Calculated properties

TASK run on near-interface O vacancy in GeO2/Ge(110), 0.3 Å into the amorphous GeO2 from interface 1, at a site bonded to 2 Ge (remark: one site in one model; one charge is only metastable; the carrier is trapped on other atoms nearby; the same calculation in HSE06 missed its lab check) finished: 0/-1 CTL with respect to the VBM of Ge = 2.55 eV
TASK run on near-interface O vacancy in HfO2/Ge(001), 0.2 Å into the amorphous HfO2 from interface 2, the lower (001) face of Ge against HfO2, at a site bonded to 2 Ge + 1 Hf (remark: one site in one model; a metastable level in HSE06; the same calculation in HSE06 missed its lab check) finished: -1/-2 CTL with respect to the VBM of Ge = 0.67 eV